DFT results

- W3VKO12 [P1], without spin polarization: r2SCAN formation energy -2.37 eV per atom
- Sm2B3C2 [Cmmm]: r2SCAN formation energy -0.55 eV per atom
- NiTaAs2 [Pnma]: r2SCAN formation energy -0.30 eV per atom
- SnWO4 [Pnma]: r2SCAN+rVV10 formation energy -1.96 eV per atom [expt.: SnWO4 (phase not stated): formation enthalpy -1163 kJ/mol (298 K)]
- Nb3TeBr7 [P3m1]: r2SCAN+rVV10 formation energy -1.08 eV per atom
- TiRh2Be [Fm-3m]: r2SCAN formation energy -0.87 eV per atom
- Mg3AuGa2Al3 [P-62m]: r2SCAN formation energy -0.28 eV per atom
- Al3GaSc [Cmmm]: PBEsol formation energy -0.38 eV per atom
- YSiH [Pnma]: r2SCAN formation energy -0.76 eV per atom
- zinc orthotitanate [Imma]: HSE06 formation energy -2.23 eV per atom [expt.: Zn2TiO4 (Fd-3m): formation enthalpy -1650 kJ/mol (298 K)]
- Na6Nb3SbO28P6 [P1]: BEEF-vdW formation energy -2.25 eV per atom
- LuSBr [Pmmn]: HSE06+D3 formation energy -2.20 eV per atom
- NdCoO3 [R-3c]: r2SCAN formation energy -2.51 eV per atom
- gallium antimonate [P-42_1m]: HSE06 formation energy -1.64 eV per atom
- K2BaTa2O7 [I4/mmm]: r2SCAN formation energy -2.99 eV per atom
- cubic perovskite rubidium magnesium fluoride: HSE06 formation energy -3.37 eV per atom
- BaLa2O4 [Pnma]: HSE06 formation energy -3.25 eV per atom
- TaCuTe5 [I-4]: r2SCAN+rVV10 formation energy -0.05 eV per atom
- Ti3Y2O9 [P-3c1]: r2SCAN formation energy -3.51 eV per atom
- TaOI2 [C2/m]: r2SCAN+D4 formation energy -1.48 eV per atom
- Zr2BBr2 [R-3m]: r2SCAN+rVV10 formation energy -1.35 eV per atom
- TaHg2OF5 [P1]: r2SCAN+rVV10 formation energy -2.54 eV per atom
- Be2RbF5 [C2]: r2SCAN formation energy -3.44 eV per atom
- CsBSe2 [P-6]: r2SCAN+rVV10 formation energy -0.74 eV per atom